First-principles data

Q: What does DFT-r2SCAN give for a Ga atom (bonded to 4 O; 3.99 Å from the defect) at an O vacancy holding two H (charge +2; as one H on metal and a hydroxyl; the missing O was bonded to 2 In, 1 Ga and 1 Zn; nearest metals Ga at 1.7 Å, Zn at 2.0 Å, In at 2.6 Å, In at 2.9 Å and Ga at 3.1 Å) in a-InGaZnO4 at a low density of 5.53 g/cm³ (remark: not checked against measurements; a learned potential made the glass; without the cell's charged background, about 0.2 eV higher per unit of positive charge; with the core hole its sign may differ)?
A: The initial-state Ga 1s binding energy relative to the average for gallium in the defect-free film is 0.29 eV and the initial-state gallium 1s core-electron binding energy minus that of the same atom without the defect is 0.07 eV.